compound & symmetry & functional & ΔE_f [eV per atom] \\
\hline
BiCs₃Se₃ & P2₁3, no. 198 & r²SCAN & -1.1 \\
Cu2Mn3O8 & C2/m & HSE & -1.4 \\
Ni2AuSn4 & R-3m & r²SCAN & -0.2 \\
AgHg7As16 & P1 & r2SCAN+rVV10 & 0.1 \\